DFT results

C vacancy with added 4 H near the interface of SiO2 on the polar faces of 4H-SiC, 3.8 Å inside 4H-SiC from interface 1, SiO2/4H-SiC on the (0001) Si face by HISS (remark: one site in one model; a metastable level in HSE06; the same calculation in HSE06 missed its lab check) => Et − Ev (+2/+1), 4H-SiC 1.88 eV
near-interface oxygen interstitial in Al2O3/4H-SiC(0001), interface 2, 4H-SiC(000-1) (C face) against a-Al2O3, site 0.5 Å into the Al2O3, nearest neighbours 3 Al for charge 0 and 4 Al for charge -2 by TASK (remark: one site in one model; includes a wider rearrangement of the stack; the defect moves or rebonds away from this site; not converged with the cell's size; its depth differs with its charge; the same calculation in HSE06 missed its lab check) => Et − Ev (0/-2), 4H-SiC 0.51 eV